Simulation summary

Task: estimate the SCAN0 result for rhombohedral RbYSe2 (R3m) (cell parameters taken from KYSe2).
Answer: calculated band gap Eg 3.93 eV